optB86b-vdW predicts that an AbC BcA-stacked parallel PtSe₂-on-ZrS₂ heterobilayer (site letters run upward, cations lowercase and anions uppercase, layers constrained to equal in-plane lattice constants) (remark: not checked against measurements) has a VBM relative to the vacuum level above of -5.756 eV and an EC − E_vac,top of -5.326 eV.